| Compound | Space group | Case | Method | Remark | Result |
|---|---|---|---|---|---|
| MnAl4 | I4/m | (110) surface, 4.4 Å film | DFT-PBEsol | - | surface energy 1.53 J/m2 |
| GdCuO₃(100) slab | Pnma, orthorhombic | thickness t = 12.5 Å | DFT-PBEsol | - | net moment 1.40 μB/atom |
| Pd₅Sn | R32, rhombohedral | - | SevenNet-l3i5 (machine-learned potential) | - | volume 16.2 Å³/atom |
| MgHgZn2Te4 | P3m1 | (11-20) surface, 11.0 Å film | DFT-PBEsol | - | surface energy 0.23 J/m2 |
| MgVN₂(101̄0) slab | R3̄m, rhombohedral | thickness t = 5.8 Å | r2SCAN+D3(BJ)-ATM | doubtful: it includes the strain energy of another functional's geometry | surface energy 2.72 J/m2 |
| HfTaC₂ | R3̄m, rhombohedral | neutral H interstitial, 28-atom supercell, referenced to the pure elements | DFT-r2SCAN | - | defect formation energy 1.74 eV |
| 2H-MoSSe | - | 2D sheet, 1 ML | DFT (LDA) | doubtful | ionization energy 6.26 eV |
| TaCo₃ | I4/mmm, tetragonal | Ir-on-Co substitution (site 3 of 3), 1 in every 24 substituted | DFT (LDA) | - | density of states within about 0.4 eV of the Fermi level 1.279 states/eV per atom |
| Rh₃AuZn₄ | Pmmm, orthorhombic | Ni-on-Au substitution, 1 in every 4 substituted | DFT-r2SCAN | - | lattice constant a 3.075 Å; lattice constant b 4.196 Å; lattice constant c 8.400 Å; mean distance from the doped site to its 14 nearest neighbours 2.742 Å; change in volume per atom -1.630 % |
| Ba₈La | I4/mmm, tetragonal | neutral Ba vacancy (next to 11 Ba and 1 La), 27-atom supercell | DFT-r2SCAN | - | mean outward shift of the defect site's first shell of neighbours -0.054 Å; largest shift of a host atom 0.296 Å |
| Ba₂N₂At | P1̄, triclinic | Ca-on-Ba substitution, 1 in every 12 substituted | optB88-vdW | - | density of states within about 0.4 eV of the Fermi level 0.392 states/eV per atom |
| BaCu₂Al₃ | P6/mmm, hexagonal | neutral Cu-on-Al antisite defect, 36-atom supercell | DFT-r2SCAN | - | density of states within about 0.4 eV of the Fermi level 0.383 states/eV per atom |
| SrRhGe₃ | I4mm, tetragonal | - | DFT-PBEsol | - | volume 19.7 Å³/atom |
| LiC2HO2 | P-1 | (010) surface, 14.1 Å film | optB88-vdW | - | ionization energy 6.61 eV |
| Y₂Zr₂O₇(010) slab | C2/m, monoclinic | thickness t = 9.4 Å | DFT (LDA) | - | ionization energy 6.12 eV |
| RaAgSF(100) slab | P4/nmm, tetragonal | thickness t = 4.3 Å | DFT-HSE06 | - | calculated smallest direct gap 2.007 eV |
| Rb₂AgAsS₄ | P1̄, triclinic | neutral Rb vacancy (8-fold site), 32-atom supercell, referenced to the pure elements | r2SCAN+D4+SOC | doubtful: it includes the strain energy of another functional's geometry | defect formation energy 3.87 eV |
| Sr₂BiNbO₆ | R3, rhombohedral | neutral O vacancy (4-fold site), 30-atom supercell | DFT-PBEsol | - | median energy of the optical transitions 5.335 eV |
| In₅GaP₄As₂ | P4̄m2, tetragonal | Sb-on-P substitution (next to 4 In), 1 in every 8 substituted | DD-PBE0 | - | calculated widest gap near the Fermi level 0.542 eV; calculated gap between filled and empty levels 0.542 eV |
| B19 NbPt(100) slab | - | thickness t = 4.6 Å | DFT-r2SCAN | - | mean distance to the nearest neighbour 2.673 Å; distance between the film's outermost nuclei 2.683 Å; shortest distance between two atoms 2.673 Å |
| V₅S₄ | I4/m, tetragonal | - | DFT-PBEsol | - | density of states within about 0.4 eV of the Fermi level 0.613 states/eV per atom |
| Fe₅NiAl₆ | Cmmm, orthorhombic | - | PBEsol+SOC | - | density of states within about 0.4 eV of the Fermi level 0.967 states/eV per atom; largest spin moment on one atom 0.761 μB; largest orbital moment on one atom, in size 0.043 μB |
| Sc₂Ir₆B | Fm3̄m, cubic | Y-on-Sc substitution, 1 in every 8 substituted | N12 | - | substitution energy 0.50 eV |
| MgRuNiAl | F-43m | neutral Mg-on-Ni antisite, 32-atom cell, from the pure elements | mBEEF | doubtful: it includes the strain energy of another functional's geometry | defect formation energy 1.15 eV |
| V3RuRh4 | Amm2 | Ti substituting for V (site 1 of 3), 1 in 12 | SevenNet-0 (machine-learned potential) | - | substitution energy -0.92 eV |
| SrAg₃Ga(100) slab | I4mm, tetragonal | thickness t = 9.4 Å | HISS | - | calculated band gap 0.00 eV |
| 6H-BaFeO3 | P63/mmc | - | r2SCAN+rVV10 | doubtful: it includes the strain energy of another functional's geometry | energy of formation -2.32 eV/atom |
| GeS₂ | P4₂/nmc, tetragonal | Pt-on-Ge substitution, 1 in every 8 substituted | MVS | - | reflectance at 589 nm 19.83 %; refractive index at 589 nm 2.552; extinction coefficient at 589 nm 0.340; refractive index at 193 nm 2.722 |
| WRu₃(100) slab | I4/mmm, tetragonal | thickness t = 9.5 Å | optB88-vdW | doubtful: it includes the strain energy of another functional's geometry | surface energy 3.24 J/m2 |
| Zn₃S₂Se | P4̄m2, tetragonal | Te-on-Se substitution, 1 in every 8 substituted | DFT-HSE06 | - | calculated widest gap near the Fermi level 2.490 eV; calculated gap between filled and empty levels 2.490 eV |
| RbCdInBr₆ | P312, trigonal | - | DFT (LDA) | doubtful: it relaxed to a cell whose proportions differ from the given one's by over 8% | elastic constant C33 32.01 GPa; elastic constant C44 6.61 GPa; Poisson's ratio (Hill average) 0.405; longitudinal speed of sound in a polycrystal 2.789 km/s; transverse speed of sound in a polycrystal 1.117 km/s; elastic Debye temperature 119.2 K |
| V₂NiCu(110) slab | P4/mmm, tetragonal | thickness t = 7.0 Å | r2SCAN+rVV10 | - | work function 4.34 eV |